silicon dangling bond with two Si neighbors and one O neighbor, near the interface between Si(001) and HfO2, 0.6 Å into the Si from interface 2, the lower (001) face of Si against HfO2, total charge 0, reaction: Si-H + HF → Si-F + H2 by r2SCAN meta-GGA (remark: one path at one site in one model; only H's modes are counted; not checked against measurements) => zero-point correction to the forward barrier (with hydrogen) -0.079 eV, zero-point correction to the forward barrier (with deuterium) -0.056 eV, zero-point correction to the reverse barrier (with hydrogen) 0.000 eV, zero-point correction to the reverse barrier (with deuterium) 0.000 eV, zero-point correction to the reaction energy (with hydrogen) -0.079 eV, zero-point correction to the reaction energy (with deuterium) -0.056 eV